First-principles data

Calculations on a surface O atom (bonded to 2 H and Hf; donating an H bond to Cl; 0.2 Å above the adsorbate-free surface's top heavy atom; one of 2 alike) beside reacted SiCl4 (split into Cl3Si (on Hf and O) and Cl (with no bond to the surface)) on hydroxyl-covered m-HfO$_2$($\bar{1}$11) with terminal OH at 2.3/nm², bridging OH at 2.3/nm² and H$_2$O at 2.3/nm² (coverage 0.76 per nm²) with HSE06 ΔSCF on r²SCAN+rVV10 geometries (remark: its lab check passed, but had no case like this; other products may be lower) yield a core-level O 1s binding energy (from the vacuum level of the adsorbate-free surface, calibrated to one measured line) of 537.88 eV and a core-level O 1s binding-energy shift (relative to the substrate's own line) of 3.15 eV.

Calculations on an O atom (bonded to C; one of 3 alike) of intact adsorbed tricarbonyl(1,3-cyclohexadiene)ruthenium on adsorbate-free Cu(111) (coverage 1.14 per nm²) with r²SCAN ΔSCF on r²SCAN+rVV10 geometries (remark: its lab check passed, but had no case like this; partly dissociated, with a bond stretched by over 18%; at best metastable, as a reacted form is lower) yield a core-level O 1s binding energy (from the Fermi level, calibrated to one measured line) of 531.93 eV.

Calculations on a surface O atom (bonded to In, and to Cl of the adsorbate; 0.8 Å above the adsorbate-free surface's top heavy atom) beside reacted ClF3 (split into ClF2 (on In and O) and F (on In)) on bare bixbyite In2O3(111) (coverage 0.56 per nm²) with HSE06 ΔSCF on r²SCAN+rVV10 geometries (remark: its lab check passed, but had no case like this; other products may be lower; less sure, as electrons probably drifted into a level that the hole pulls down) yield a core-level O 1s binding energy (from the vacuum level of the adsorbate-free surface, calibrated to one measured line) of 538.32 eV and a core-level O 1s binding-energy shift (relative to the substrate's own line) of 3.42 eV.

With HSE06 ΔSCF on r²SCAN+rVV10 geometries, we obtain for a surface O atom (bonded to 3 Zr, and to Ti of the adsorbate; 1.0 Å below the adsorbate-free surface's top heavy atom) beside the adsorbed product of the step O-H* + Ti(NMe2)4 → O-Ti(NMe2)3* + HNMe2 on OH-terminated m-ZrO$_2$($\bar{1}$11) (4.5 bridging OH nm⁻²) (coverage 0.75 per nm²) (remark: its lab check passed, but had no case like this; the product may have lower forms) a core-level O 1s binding energy (from the vacuum level of the adsorbate-free surface, calibrated to one measured line) of 534.53 eV and a core-level O 1s binding-energy shift (relative to the substrate's own line) of -0.10 eV.

Calculations on a surface O atom (bonded to 3 Al; 2.3 Å below the adsorbate-free surface's top heavy atom) beside the adsorbed product of the step O-H* + ZrCp(NMe2)3 → O-Zr(C5H5)(NMe2)2* + HNMe2 on hydroxylated α-Al2O3(0001), with 5.1 terminal OH and 5.1 bridging OH per nm² (coverage 0.73 per nm²) with HSE06 ΔSCF on r²SCAN+rVV10 geometries (remark: its lab check passed, but had no case like this; the product may have lower forms) yield a core-level O 1s binding energy (from the vacuum level of the adsorbate-free surface, calibrated to one measured line) of 536.14 eV and a core-level O 1s binding-energy shift (relative to the substrate's own line) of -0.35 eV.

With r²SCAN ΔSCF on r²SCAN+rVV10 geometries, we obtain for an O atom (in C13H17HfO; bonded to C and Hf) of reacted Hf(MeCp)2Me(OMe) (split into C13H17HfO (on O) and CH3 (on Cu)) on clean (111) surface of Cu$_2$O (coverage 0.81 per nm²) (remark: its lab check passed, but had no case like this; another termination may be more stable; the surface is metastable, as it has a lower form; includes a rearrangement of the slab; other products may be lower; less sure, as electrons probably drifted into a level that the hole pulls down) a core-level O 1s binding energy (from the vacuum level of the adsorbate-free surface, calibrated to one measured line) of 536.38 eV, a core-level O 1s binding-energy shift (relative to the substrate's own line) of 0.65 eV and a final-state (screening) part of the O 1s shift (relative to the substrate's own line) of 1.24 eV.

Calculations on an O atom (bonded to C) of intact adsorbed COS on adsorbate-free Ru(0001) (coverage 0.99 per nm²) with r²SCAN ΔSCF on r²SCAN+rVV10 geometries (remark: its lab check passed, but had no case like this; at best metastable, as a reacted form is lower) yield a core-level O 1s binding energy (from the Fermi level, calibrated to one measured line) of 532.82 eV.

Calculations on an O atom (in O2Ru; bonded to Ru, and to Si of the surface) of reacted RuO4 (split into O2Ru (on Si) and 2 × O (on Si)) on Si(100)-(2×1), with one F on each dimer atom (coverage 0.85 per nm²) with PBEsol ΔSCF on r²SCAN+rVV10 geometries (remark: its lab check passed, but had no case like this; other products may be lower; less sure, as electrons probably drifted into a level that the hole pulls down) yield a core-level O 1s binding energy (from the vacuum level of the adsorbate-free surface, calibrated to one measured line) of 537.08 eV.

With RPBE ΔSCF on r²SCAN+rVV10 geometries, we obtain for an O atom (in C5H7CuO2; bonded to C and Cu, and to W of the surface) of the adsorbed product of the step Cu(acac)2 → Cu(acac)* + acac* on bare W(110) (coverage 0.88 per nm²) (remark: its lab check passed, but had no case like this; the product may have lower forms) a core-level O 1s binding energy (from the Fermi level, calibrated to one measured line) of 530.84 eV.

Calculations on an O atom (bonded to C and Hf, and to Mo of the surface; one of 3 alike) of intact adsorbed Hf(OiPr)4 on adsorbate-free Mo(110) (coverage 0.65 per nm²) with r²SCAN ΔSCF on r²SCAN+rVV10 geometries (remark: its lab check passed, but had no case like this) yield a core-level O 1s binding energy (from the Fermi level, calibrated to one measured line) of 531.36 eV.

Calculations on an O atom (bonded to N of the surface; accepting an H bond from O) of reacted O3 (split into O2 (on Si) and H2NO (with NH2 from the slab, with no bond to the surface)) on amorphous Si2N2O with 1.7 NH2, 3.4 OH and 3.4 NH per nm² (coverage 0.85 per nm²) with r²SCAN ΔSCF on r²SCAN+rVV10 geometries (remark: its lab check passed, but had no case like this; one small patch, and a learned potential made the glass; the surface is metastable, as it has a lower form; other products may be lower; less sure, as electrons probably drifted into a level that the hole pulls down) yield a core-level O 1s binding energy (from the vacuum level of the adsorbate-free surface, calibrated to one measured line) of 538.46 eV, a core-level O 1s binding-energy shift (relative to the substrate's own line) of 2.11 eV and a final-state (screening) part of the O 1s shift (relative to the substrate's own line) of -0.26 eV.

With HSE06 ΔSCF on r²SCAN+rVV10 geometries, we obtain for a surface O atom (bonded to H and Zn, and to Ta of the adsorbate; donating an H bond to O; 0.4 Å above the adsorbate-free surface's top heavy atom) beside the adsorbed product of the step O-H* + Ta(NMe2)5 → O-Ta(NMe2)4* + HNMe2 on hydroxylated (0001) slab of wurtzite ZnO (bridging OH: 5.6 nm⁻²) (coverage 0.92 per nm²) (remark: its lab check passed, but had no case like this; the slab has an unscreened polarization field; the slab's own field lowers the top's lines by roughly 0.2 eV against the substrate's; the product may have lower forms) a core-level O 1s binding energy (from the vacuum level of the adsorbate-free surface, calibrated to one measured line) of 533.79 eV and a core-level O 1s binding-energy shift (relative to the substrate's own line) of 0.67 eV.